[r2SCAN] NbN (Fm-3m): DOS at EF = 0.43 per eV per atom
[r2SCAN] Eu2SiO4(CO3) (P-1): μ_0M_s = 1.06 T
[r2SCAN] AlBa2Ge (Amm2): ρλ figure of merit along the worst transport axis = 292 ×10⁻¹⁶ Ω m², spin polarization of the current = 18 %
[r2SCAN] Al2Zn3Ag2 (C2/m): EFG Vzz (Ag) = -4.11 ×10²¹ V/m², Ag quadrupolar asymmetry parameter ηQ = 0.07, EFG Vzz (Al) = -1.17 ×10²¹ V/m², Al quadrupolar asymmetry parameter ηQ = 0.59, magnitude of CQ(Al) = 4.14 MHz, highest Al NQR frequency = 1.17 MHz
[r2SCAN] YGdS2F2 (P4mm): 3p-projected electron count per S site in the occupied bands = 4.7, normalized first moment of the occupied S 3p projected density of states about the VBM = -1.76 eV, 2p-projected electron count per F site in the occupied bands = 5.6, normalized first moment of the occupied F 2p projected density of states about the VBM = -5.74 eV
[r2SCAN] HfPtCuAl (F-43m): PDOS(EF) of hafnium 5d orbitals per eV per atom of Hf = 0.61, PDOS(EF) of platinum 5d orbitals per eV per atom of Pt = 0.19, PDOS(EF) of copper 3d orbitals per eV per atom of Cu = 0.14, PDOS(EF) of aluminum 3p orbitals per eV per atom of Al = 0.23
[HSE06] Ag3TlCs4F12 (Im-3m): calculated VBM–CBM gap = 0.00 eV
[r2SCAN+rVV10] C19H13BrO2 (P21): electron effective mass me* along the b direction = 2.0 m_0, electron m* (∥ a) = 5.6 m_0
[r2SCAN] La2Ir3Ge (R-3m): CIE 1976 lightness = 78, redness (a*) = 1, CIELAB b* (+ yellow, − blue) = 2, CIE 1976 a,b chroma = 2
[r2SCAN] Na5TlS4 (P21/m): closest Tl–S contact distance = 2.54 Å, closest Na–S contact distance = 2.71 Å
[r2SCAN+rVV10] C9H12ClN (P-1): elastic tensor component C11 = 22.6 GPa, elastic tensor component C12 = 10.3 GPa, elastic tensor component C13 = 6.5 GPa, elastic tensor component C22 = 16.9 GPa, elastic tensor component C23 = 6.7 GPa, elastic tensor component C33 = 29.2 GPa
[r2SCAN+rVV10] C6H10Cu2N20 (P21/c): net magnetic moment μ = 0.00 Bohr magnetons per atom